Simulation summary

DFT-r2SCAN run on amorphous oxide with a metal composition of In:Ga:Zn = 1:3:6, O atom (bonded to 4 Zn; 3.61 Å from the defect) at interstitial H (charge -1; as H on metal; nearest metals Zn at 1.7 Å, Zn at 1.7 Å, Zn at 2.9 Å, Ga at 3.0 Å and Zn at 3.3 Å) (remark: not checked against measurements; a learned potential made the glass; usually not the lowest form at this charge; includes a lasting rearrangement of the glass; without the cell's charged background, about 0.2 eV higher per unit of positive charge; with the core hole its sign may differ) finished: initial-state O 1s binding-energy shift (relative to its element's mean in the defect-free film) = -0.21 eV, initial-state O 1s binding-energy shift (relative to the same atom without the defect) = -0.03 eV
DFT-r2SCAN run on InGaZnO4 (amorphous, low density, 5.24 g/cm³), O atom (bonded to 2 In and 2 Zn; to 2 In and 1 Zn without the defect; 3.28 Å from the defect) at an O vacancy holding two H (charge +2; as one H on metal and a hydroxyl; the missing O was bonded to 2 In and 2 Zn; nearest metals Zn at 1.9 Å, Zn at 2.0 Å, In at 2.3 Å, In at 2.7 Å and Ga at 3.5 Å) (remark: not checked against measurements; a learned potential made the glass; without the cell's charged background, about 0.2 eV higher per unit of positive charge; with the core hole its sign may differ) finished: initial-state O 1s binding-energy shift (relative to its element's mean in the defect-free film) = -0.09 eV, initial-state O 1s binding-energy shift (relative to the same atom without the defect) = -0.13 eV
DFT-r2SCAN run on non-crystalline In-Zn oxide of metal composition In:Zn = 1:2, O atom (bonded to 2 In and 2 Zn; 2.71 Å from the defect) at an O vacancy holding two H (charge +2; as one H on metal and a hydroxyl; the missing O was bonded to 2 In and 2 Zn; nearest metals Zn at 2.0 Å, In at 2.1 Å, In at 2.6 Å, Zn at 3.0 Å and Zn at 3.0 Å) (remark: not checked against measurements; a learned potential made the glass; without the cell's charged background, about 0.2 eV higher per unit of positive charge; with the core hole its sign may differ) finished: initial-state O 1s binding-energy shift (relative to its element's mean in the defect-free film) = 0.86 eV, initial-state O 1s binding-energy shift (relative to the same atom without the defect) = 0.10 eV
DFT-r2SCAN run on amorphous oxide with a metal composition of In:Ga:Zn = 3:1:2, O atom (bonded to 2 In and 2 Zn; 2.93 Å from the defect) at an O vacancy (charge 0; the missing O was bonded to 4 In; nearest metals In at 1.7 Å, In at 2.1 Å, In at 2.2 Å, In at 2.4 Å and Ga at 3.4 Å) (remark: not checked against measurements; a learned potential made the glass; includes a lasting rearrangement of the glass; with the core hole its sign may differ) finished: initial-state O 1s binding-energy shift (relative to its element's mean in the defect-free film) = 0.02 eV, initial-state O 1s binding-energy shift (relative to the same atom without the defect) = -0.31 eV
DFT-r2SCAN run on amorphous In-Ga-Zn oxide (In:Ga:Zn = 2:1:3), O atom (bonded to 1 In and 2 Zn; to 2 In and 2 Zn without the defect; 2.75 Å from the defect) at interstitial H (charge -1; as a hydroxyl; nearest metals Zn at 2.5 Å, Zn at 2.5 Å, Zn at 2.6 Å, In at 2.7 Å and In at 2.7 Å) (remark: not checked against measurements; a learned potential made the glass; metals trap two of the electrons, and in HSE06 such forms are almost never as stable as charge +1; includes a lasting rearrangement of the glass; without the cell's charged background, about 0.2 eV higher per unit of positive charge; with the core hole its sign may differ) finished: initial-state O 1s binding-energy shift (relative to its element's mean in the defect-free film) = -0.88 eV, initial-state O 1s binding-energy shift (relative to the same atom without the defect) = -0.42 eV
DFT-r2SCAN run on non-crystalline Ga-Zn oxide of metal composition Ga:Zn = 1:5, O atom (neighbours Zn at 1.95 Å (which has 4 O), Zn at 1.97 Å (4 O), Zn at 1.97 Å (4 O), Zn at 2.00 Å (4 O)), defect-free, quenched sample 2 (remark: not checked against measurements; a learned potential made the glass) finished: initial-state O 1s binding-energy shift (relative to its element's mean in the defect-free film) = -0.26 eV
DFT-r2SCAN run on amorphous oxide with a metal composition of In:Ga:Zn = 2:1:2, O atom (bonded to 3 In and 1 Zn; 3.10 Å from the defect) at an O vacancy (charge +2; the missing O was bonded to 2 Ga and 1 Zn; nearest metals Zn at 2.1 Å, Ga at 2.3 Å, Ga at 2.8 Å, Zn at 3.1 Å and In at 3.1 Å) (remark: not checked against measurements; a learned potential made the glass; without the cell's charged background, about 0.2 eV higher per unit of positive charge; with the core hole its sign may differ) finished: initial-state O 1s binding-energy shift (relative to its element's mean in the defect-free film) = 0.23 eV, initial-state O 1s binding-energy shift (relative to the same atom without the defect) = 0.09 eV
DFT-r2SCAN run on amorphous oxide with a metal composition of In:Ga:Zn = 1:3:2, O atom (bonded to 1 In and 2 Ga; 2.91 Å from the defect) at an O vacancy holding two H (charge +2; as one H on metal and a hydroxyl; the missing O was bonded to 2 Ga and 1 Zn; nearest metals Ga at 1.9 Å, Ga at 2.0 Å, Zn at 2.9 Å, Ga at 3.3 Å and Ga at 3.3 Å) (remark: not checked against measurements; a learned potential made the glass; without the cell's charged background, about 0.2 eV higher per unit of positive charge; with the core hole its sign may differ) finished: initial-state O 1s binding-energy shift (relative to its element's mean in the defect-free film) = 0.34 eV, initial-state O 1s binding-energy shift (relative to the same atom without the defect) = 0.16 eV
DFT-r2SCAN run on amorphous oxide with a metal composition of In:Ga:Zn = 3:1:1, O atom (bonded to 2 In, 1 Ga and 1 Zn; 2.64 Å from the defect) at an O vacancy holding one H (charge +1; as H on metal; the missing O was bonded to 3 In and 1 Ga; nearest metals Ga at 1.7 Å, In at 2.3 Å, In at 2.6 Å, In at 2.7 Å and In at 3.3 Å) (remark: not checked against measurements; a learned potential made the glass; without the cell's charged background, about 0.2 eV higher per unit of positive charge; with the core hole its sign may differ) finished: initial-state O 1s binding-energy shift (relative to its element's mean in the defect-free film) = 0.19 eV, initial-state O 1s binding-energy shift (relative to the same atom without the defect) = 0.01 eV
DFT-r2SCAN run on amorphous In-Zn oxide (In:Zn = 5:1), O atom (bonded to 2 In and 2 Zn; 3.60 Å from the defect) at an O vacancy (charge +2; the missing O was bonded to 4 In; nearest metals In at 2.1 Å, In at 2.2 Å, In at 2.4 Å, In at 2.8 Å and In at 3.6 Å) (remark: not checked against measurements; a learned potential made the glass; without the cell's charged background, about 0.2 eV higher per unit of positive charge; with the core hole its sign may differ) finished: initial-state O 1s binding-energy shift (relative to its element's mean in the defect-free film) = 0.31 eV, initial-state O 1s binding-energy shift (relative to the same atom without the defect) = -0.07 eV
DFT-r2SCAN run on amorphous oxide with a metal composition of In:Ga:Zn = 2:2:1, O atom (bonded to 1 In, 1 Ga and 1 Zn; 3.48 Å from the defect) at interstitial H (charge -1; as a hydroxyl; nearest metals Zn at 2.5 Å, Ga at 2.5 Å, In at 2.8 Å, Zn at 2.8 Å and In at 3.0 Å) (remark: not checked against measurements; a learned potential made the glass; metals trap two of the electrons, and in HSE06 such forms are almost never as stable as charge +1; without the cell's charged background, about 0.2 eV higher per unit of positive charge; with the core hole its sign may differ) finished: initial-state O 1s binding-energy shift (relative to its element's mean in the defect-free film) = -0.25 eV, initial-state O 1s binding-energy shift (relative to the same atom without the defect) = -0.04 eV
DFT-r2SCAN run on Ga2O3 with an amorphous structure, O atom (bonded to 3 Ga; 3.47 Å from the defect) at interstitial H (charge -1; as H on metal; nearest metals Ga at 1.5 Å, Ga at 2.3 Å, Ga at 3.0 Å, Ga at 3.4 Å and Ga at 3.5 Å) (remark: not checked against measurements; a learned potential made the glass; usually not the lowest form at this charge; includes a lasting rearrangement of the glass; without the cell's charged background, about 0.2 eV higher per unit of positive charge; with the core hole its sign may differ) finished: initial-state O 1s binding-energy shift (relative to its element's mean in the defect-free film) = 0.47 eV, initial-state O 1s binding-energy shift (relative to the same atom without the defect) = -0.07 eV
DFT-r2SCAN run on amorphous oxide with a metal composition of In:Ga:Zn = 4:2:3, O atom (bonded to 3 In; to 4 In without the defect; 1.98 Å from the defect) at an O vacancy holding two H (charge +2; as one H on metal and a hydroxyl; the missing O was bonded to 3 In and 1 Zn; nearest metals In at 2.0 Å, Zn at 2.1 Å, In at 2.3 Å, In at 2.7 Å and Ga at 3.1 Å) (remark: not checked against measurements; a learned potential made the glass; without the cell's charged background, about 0.2 eV higher per unit of positive charge; with the core hole its sign may differ) finished: initial-state O 1s binding-energy shift (relative to its element's mean in the defect-free film) = 0.37 eV, initial-state O 1s binding-energy shift (relative to the same atom without the defect) = 0.25 eV
DFT-r2SCAN run on amorphous oxide with a metal composition of In:Ga:Zn = 1:1:2, O atom (neighbours Ga at 1.91 Å (which has 4 O), Zn at 2.01 Å (4 O), Zn at 2.06 Å (3 O), In at 2.19 Å (4 O); 2.62 Å from the defect) at an O vacancy holding one H (charge +1; as H on metal; the missing O was bonded to 2 In and 2 Zn; nearest metals Zn at 1.8 Å, In at 2.1 Å, In at 2.3 Å, Zn at 2.5 Å and In at 3.1 Å) (remark: not checked against measurements; a learned potential made the glass; without the cell's charged background, about 0.2 eV higher per unit of positive charge; with the core hole its sign may differ) finished: initial-state O 1s binding-energy shift (relative to its element's mean in the defect-free film) = 0.79 eV, initial-state O 1s binding-energy shift (relative to the same atom without the defect) = 0.43 eV
DFT-r2SCAN run on In2O3 with an amorphous structure, O atom (bonded to 4 In; 3.09 Å from the defect) at an O vacancy (charge 0; the missing O was bonded to 3 In; nearest metals In at 1.7 Å, In at 2.0 Å, In at 2.6 Å, In at 3.8 Å and In at 3.8 Å) (remark: not checked against measurements; a learned potential made the glass; it may ionize in a larger cell; with the core hole its sign may differ) finished: initial-state O 1s binding-energy shift (relative to its element's mean in the defect-free film) = 0.01 eV, initial-state O 1s binding-energy shift (relative to the same atom without the defect) = 0.09 eV
DFT-r2SCAN run on amorphous In-Ga-Zn oxide (In:Ga:Zn = 1:4:1), O atom (bonded to 2 Ga and 2 Zn; 2.46 Å from the defect) at an O vacancy holding one H (charge -1; as H on metal; the missing O was bonded to 3 Ga; nearest metals Ga at 1.8 Å, Ga at 2.0 Å, Ga at 2.3 Å, In at 2.8 Å and Ga at 2.9 Å) (remark: not checked against measurements; a learned potential made the glass; metals trap two of the electrons, and in HSE06 such forms are almost never as stable as charge +1; includes a lasting rearrangement of the glass; without the cell's charged background, about 0.2 eV higher per unit of positive charge; with the core hole its sign may differ) finished: initial-state O 1s binding-energy shift (relative to its element's mean in the defect-free film) = 0.72 eV, initial-state O 1s binding-energy shift (relative to the same atom without the defect) = 0.43 eV
DFT-r2SCAN run on amorphous oxide with a metal composition of In:Ga:Zn = 2:1:1, O atom (bonded to 2 In and 2 Zn; 2.37 Å from the defect) at an O vacancy (charge +2; the missing O was bonded to 2 In and 1 Zn; nearest metals In at 2.2 Å, Zn at 2.4 Å, In at 2.4 Å, In at 3.1 Å and Zn at 3.2 Å) (remark: not checked against measurements; a learned potential made the glass; without the cell's charged background, about 0.2 eV higher per unit of positive charge; with the core hole its sign may differ) finished: initial-state O 1s binding-energy shift (relative to its element's mean in the defect-free film) = 0.42 eV, initial-state O 1s binding-energy shift (relative to the same atom without the defect) = 0.24 eV
DFT-r2SCAN run on non-crystalline In-Zn oxide of metal composition In:Zn = 1:3, O atom (bonded to 1 In and 4 Zn; 2.92 Å from the defect) at an O vacancy holding two H (charge 0; as two H on metals; the missing O was bonded to 1 In and 3 Zn; nearest metals Zn at 2.1 Å, Zn at 2.1 Å, Zn at 2.3 Å, In at 2.3 Å and Zn at 3.2 Å) (remark: not checked against measurements; a learned potential made the glass; with the core hole its sign may differ) finished: initial-state O 1s binding-energy shift (relative to its element's mean in the defect-free film) = 0.43 eV, initial-state O 1s binding-energy shift (relative to the same atom without the defect) = 0.10 eV
DFT-r2SCAN run on amorphous oxide with a metal composition of In:Ga:Zn = 1:1:4, O atom (bonded to 3 In and 1 Zn; 3.26 Å from the defect) at interstitial H (charge -1; as a hydroxyl; nearest metals In at 2.5 Å, Zn at 2.7 Å, Zn at 2.7 Å, Zn at 2.7 Å and Zn at 2.7 Å) (remark: not checked against measurements; a learned potential made the glass; metals trap two of the electrons, and in HSE06 such forms are almost never as stable as charge +1; includes a lasting rearrangement of the glass; without the cell's charged background, about 0.2 eV higher per unit of positive charge; with the core hole its sign may differ) finished: initial-state O 1s binding-energy shift (relative to its element's mean in the defect-free film) = -0.42 eV, initial-state O 1s binding-energy shift (relative to the same atom without the defect) = -0.12 eV
DFT-r2SCAN run on amorphous In-Ga-Zn oxide (In:Ga:Zn = 10:1:1), O atom (bonded to 4 In; to 3 In without the defect; 3.67 Å from the defect) at interstitial H (charge -1; as a hydroxyl; nearest metals In at 2.4 Å, In at 2.5 Å, In at 2.6 Å, In at 2.7 Å and In at 2.9 Å) (remark: not checked against measurements; a learned potential made the glass; the structure isn't a minimum in HSE06; it may ionize in a larger cell; metals trap two of the electrons, and in HSE06 such forms are almost never as stable as charge +1; includes a lasting rearrangement of the glass; without the cell's charged background, about 0.2 eV higher per unit of positive charge; with the core hole its sign may differ) finished: initial-state O 1s binding-energy shift (relative to its element's mean in the defect-free film) = 0.15 eV, initial-state O 1s binding-energy shift (relative to the same atom without the defect) = 0.16 eV
DFT-r2SCAN run on amorphous In-Ga-Zn oxide (In:Ga:Zn = 5:1:6), O atom (bonded to 2 In, 1 Ga and 1 Zn; 3.94 Å from the defect) at an O vacancy holding one H (charge -1; as H on metal; the missing O was bonded to 1 In and 3 Zn; nearest metals Zn at 1.6 Å, Zn at 1.8 Å, In at 2.0 Å, Zn at 2.2 Å and Zn at 3.1 Å) (remark: not checked against measurements; a learned potential made the glass; it may ionize in a larger cell; metals trap two of the electrons, and in HSE06 such forms are almost never as stable as charge +1; without the cell's charged background, about 0.2 eV higher per unit of positive charge; with the core hole its sign may differ) finished: initial-state O 1s binding-energy shift (relative to its element's mean in the defect-free film) = 0.07 eV, initial-state O 1s binding-energy shift (relative to the same atom without the defect) = -0.01 eV
DFT-r2SCAN run on amorphous In-Ga oxide (In:Ga = 1:5), O atom (bonded to 1 In and 2 Ga; 2.37 Å from the defect) at an O vacancy (charge +2; the missing O was bonded to 1 In and 3 Ga; nearest metals In at 2.0 Å, Ga at 2.2 Å, Ga at 2.4 Å, Ga at 2.8 Å and Ga at 3.3 Å) (remark: not checked against measurements; a learned potential made the glass; includes a lasting rearrangement of the glass; without the cell's charged background, about 0.2 eV higher per unit of positive charge; with the core hole its sign may differ) finished: initial-state O 1s binding-energy shift (relative to its element's mean in the defect-free film) = 0.77 eV, initial-state O 1s binding-energy shift (relative to the same atom without the defect) = 0.54 eV
DFT-r2SCAN run on amorphous oxide with a metal composition of In:Ga:Zn = 4:1:1, O atom (bonded to 4 In; 2.86 Å from the defect) at an O vacancy (charge +2; the missing O was bonded to 3 In and 1 Zn; nearest metals Zn at 2.1 Å, In at 2.4 Å, In at 2.7 Å, In at 2.8 Å and Ga at 3.2 Å) (remark: not checked against measurements; a learned potential made the glass; includes a lasting rearrangement of the glass; without the cell's charged background, about 0.2 eV higher per unit of positive charge; with the core hole its sign may differ) finished: initial-state O 1s binding-energy shift (relative to its element's mean in the defect-free film) = -0.09 eV, initial-state O 1s binding-energy shift (relative to the same atom without the defect) = 0.07 eV
DFT-r2SCAN run on amorphous oxide with a metal composition of In:Ga:Zn = 2:3:1, O atom (bonded to 2 In and 1 Ga; 3.48 Å from the defect) at an O vacancy holding one H (charge -1; as H on metal; the missing O was bonded to 1 In and 2 Ga; nearest metals Ga at 1.6 Å, Ga at 2.2 Å, In at 2.5 Å, Ga at 2.7 Å and Ga at 3.5 Å) (remark: not checked against measurements; a learned potential made the glass; it may ionize in a larger cell; metals trap two of the electrons, and in HSE06 such forms are almost never as stable as charge +1; without the cell's charged background, about 0.2 eV higher per unit of positive charge; with the core hole its sign may differ) finished: initial-state O 1s binding-energy shift (relative to its element's mean in the defect-free film) = 0.02 eV, initial-state O 1s binding-energy shift (relative to the same atom without the defect) = -0.22 eV